Computed values

a zero-bias junction of w-Al0.67Sc0.33N(0001) with Si-terminated CoSi2(111) on both sides (8 cation planes thick, ordered alloy with zigzag chains of the rarer cation, fluorite-type CoSi2 strained to fit the film, abrupt single-domain model, polarized from bottom to top, with one N moved from the film's outermost layer into the electrode at the top interface, one per 83 Å², neutral cell, planes counted from the interface that the polarization points away from) was studied in r2SCAN+rVV10 (remark: not checked against measurements; an electrode reconstructed), where its shift of the local bands in cation layer 1 caused by the defect, measured from the Fermi energy equals -0.07 eV, its shift of the local bands in cation layer 2 caused by the defect, measured from the Fermi energy equals -0.08 eV, its shift of the local bands in cation layer 3 caused by the defect, measured from the Fermi energy equals -0.08 eV, its shift of the local bands in cation layer 4 caused by the defect, measured from the Fermi energy equals -0.10 eV, its shift of the local bands in cation layer 5 caused by the defect, measured from the Fermi energy equals -0.12 eV and its shift of the local bands in cation layer 6 caused by the defect, measured from the Fermi energy equals -0.12 eV. Within DFT-r2SCAN, strontium-doped Hf0.5Zr0.5O2 in the polar Pca2_1 phase, Sr on 6.25% of cation sites with compensating V_O on 3.12% of O sites ((111) film at -2% biaxial strain, one quasi-random Hf15Zr15Sr2O62 cell, single domain, axis 1 the long one and 3 along the polarization as counted from fluorite) (remark: not checked against measurements) is found to have an e33 of -1.33 C m⁻², an e31 of -0.57 C m⁻², an e32 of -1.80 C m⁻², an e15 of -0.04 C m⁻² and an e24 of 0.65 C m⁻². Within r2SCAN+rVV10, tetragonal (P42/nmc) ZrO2 with Y on 12.5% of the cation sites and compensating vacancies on 3.12% of the O sites, with the dopants filling adjacent cation planes in turn, normal to the polar phase's a axis (stress-free, Zr28Y4O62 cell) (remark: not checked against measurements; the tetragonal cell is distorted, and is tetragonal only on average) is found to have a B_H of 194 GPa and a shear modulus G (VRH) of 75 GPa. Th at the Σ3 (111)[1-10] symmetric tilt grain boundary in fcc Ir (one solute atom per 0.77 nm²) was studied in DFT-PBEsol (remark: only its sign in r2SCAN was checked against measurements), where its Rice-Wang change in cleavage work per impurity atom (negative when embrittling), impurity at its minimum-energy site on either cleaved surface equals -4.02 eV. Within DFT-r2SCAN, the fcc Al Σ13(431)[-111] STGB is found to have a largest interstitial site radius, taken to the nearest atomic centre rather than the atom's surface of 2.21 angstrom. An N atom (bonded to 2 C and Hf, and to Ta of the surface; one of 3 alike) of intact adsorbed HfCp(NMe2)3 on bare, distorted (100) surface of cubic TaN (coverage 0.65 per nm²) was studied in r2SCAN+rVV10 (remark: the thin slab distorts; the surface is metastable, as it has a lower form; a bond of the surface opens), where its internuclear distance of the nitrogen-carbon bond equals 1.47 angstrom, its internuclear distance of the nitrogen-hafnium bond equals 2.40 angstrom, its length of the N-Ta bond to the substrate equals 2.21 angstrom and its z − z(top heavy atom of the adsorbate-free surface) equals 1.8 angstrom. Within PBEsol on r2SCAN+rVV10 geometries, a missing O atom at the (010) 180° domain wall of ferroelectric orthorhombic HfO2 (space group Pca2₁) (with the tetragonal pattern reversed and the polar layers in register, which is locally Pbca, at +1% biaxial strain across the polar axis, charge 0, defect at (0.25, 0.75, 0.25) of the non-polar parent's cell, 3-fold O site, one defect per 53 Å² of wall, wall moving with oxygen crossing the cation plane) (remark: not checked against measurements) is found to have a migration barrier for the domain-wall step through the defect, easier direction of 0.753 eV, an activation energy for the domain wall to step through the defect (harder direction) of 0.800 eV, a highest overall energy barrier for domain-wall motion past the defect in the easier direction of 0.865 eV, an overall energy barrier for the domain wall to pass the defect, harder direction of 0.878 eV and a ΔE‡ for motion of the undefected domain wall, same area of wall of 0.836 eV. Within ωB97M-V//PBE0-D3(BJ), the gas-phase reaction Ge(NEtMe)2 → Ge(NHMe)(NEtMe) + C2H4 (remark: not checked against measurements) is found to have an enthalpy of activation at 298 K (one step) of 283.5 kJ/mol, a single-step Gibbs free energy barrier at 298 K and 1 bar of 282 kJ/mol, a single-step Gibbs free energy barrier at 500 K and 1 bar of 281 kJ/mol and a single-step Gibbs free energy barrier at 700 K and 1 bar of 280 kJ/mol. Within DD-r2SCAN, F on C's site next to P on Si's site in 4H-SiC [P63mc] (in its lowest form at each charge) (remark: not checked against measurements) is found to have a (0/+) defect level above the top of the valence band of 2.69 eV, a rate of change with pressure of E_T − E_V for the (+1/0) level of -1 meV/GPa and a shift per unit pressure of the (+1/0) trap depth measured from the conduction band edge, E_C − E_T of 3 meV/GPa. An In atom (with a share of the trapped electrons; neighbours O at 2.20, 2.21, 2.30, 2.31 and 2.33 Å; nearest metal In at 2.85 Å; 4.74 Å from the defect) at interstitial H (charge -1; as a hydroxyl; nearest metals Zn at 2.6 Å, Ga at 2.6 Å, In at 2.8 Å, Ga at 2.9 Å and Zn at 3.3 Å) in amorphous multicomponent oxide with In, Ga and Zn cations in a mole ratio of 3:2:1 was studied in DFT-r2SCAN (remark: a learned potential made the glass; metals trap two of the electrons, and in HSE06 such forms are almost never as stable as charge +1; includes a lasting rearrangement of the glass), where its change in s-orbital occupation in the atomic sphere relative to the same atom in the defect-free structure equals 0.09. Within detailed balance with unit sticking on rev-vdW-DF2, the SiBr2/Mo(111) adsorption system (remark: this method missed its lab check on binding energies) is found to have a log10(k_d/s⁻¹) for desorption at 200 °C of -21.8, a log10(k_d/s⁻¹) for desorption at 300 °C of -15.1 and a log10(k_d/s⁻¹) for desorption at 400 °C of -10.4. An O atom (neighbours Ga at 1.82 Å (which has 4 O), Zn at 1.90 Å (4 O), Zn at 1.95 Å (5 O)) in amorphous multicomponent oxide with In, Ga and Zn cations in a mole ratio of 5:1:6 (defect-free, quenched sample 2, 1 eV broadening, energy scale calibrated to ZnO's measured peak) was studied in r2SCAN with half a core hole (remark: not checked against measurements; a learned potential made the glass), where its O K-edge absorption cross section at the 1st of 2 peaks equals 0.94 Mb and its O K-edge XANES peak height (absolute cross section, 2nd of 2 peaks) equals 0.99 Mb. the reaction CCHCHO* + O* → CCHCO* + OH* on Cu(111) was studied in r2SCAN+rVV10//rev-vdW-DF2 (remark: not checked against measurements), where its energy of reaction with all species adsorbed separately equals 0.32 eV. Within DFT-PBEsol, Ba-doped m-ZrO2 (P21/c), 6.25 cat% Ba, with 3.12% compensating O vacancies (stress-free, one quasi-random Zr30Ba2O62 cell) (remark: not checked against measurements) is found to have a pseudocubic short-axis length of 5.114 angstrom, an intermediate pseudo-cubic cell parameter of 5.273 angstrom and a max(a_pc, b_pc, c_pc) of 5.302 angstrom. tetragonal (P42/nmc) HfO2 with Ca on 3.12% of the cation sites and Nb on 6.25% of the cation sites (stress-free, one quasi-random Hf29Nb2CaO64 cell) was studied in r2SCAN+rVV10 (remark: the tetragonal cell is distorted, and is tetragonal only on average), where its ⟨Z*⟩ of Nb equals 6.27 e, its ⟨Z*⟩ of Hf equals 5.28 e, its ⟨Z*⟩ of Ca equals 2.51 e and its ⟨Z*⟩ of O equals -2.63 e. Within HSE06 on r2SCAN+rVV10 geometries, wurtzite GaN with Ca on 16.7% of the cation sites and Ti on 16.7% of the cation sites ((0001) film at 0% biaxial strain, one quasi-random Ga32Ca8Ti8N48 cell) (remark: this method missed its lab check) is found to have a computed VBM–CBM gap (counting any defect levels) of 2.61 eV.